Computed values

r2SCAN gives Gd2AsTe in I41/amd a shear modulus of 42 GPa and a Young's modulus of 106 GPa.

PBE gives NaBH4 in F-43m a shear modulus of 6.8 GPa and a Young's modulus of 18 GPa.

PBE gives HfTaOs2 in Fm-3m a shear modulus of 34.7 GPa and a Young's modulus of 100 GPa.

r2SCAN+rVV10 gives Na3AgCu2O6 in P-1 a shear modulus of 37 GPa and a Young's modulus of 94 GPa.

r2SCAN predicts that tetragonal LuZn4 in I4/mmm has a shear modulus of 25 GPa and a Young's modulus of 68 GPa.

r2SCAN+rVV10 gives monoclinic lithium ditellurite in C2/c a shear modulus of 23 GPa and a Young's modulus of 57 GPa.

r2SCAN+rVV10 predicts that Cs2PdF6 in Fm-3m has a shear modulus of 8 GPa and a Young's modulus of 22 GPa.

r2SCAN gives rhombohedral Au4Mg5Sc in R-3m a shear modulus of 31 GPa and a Young's modulus of 82 GPa.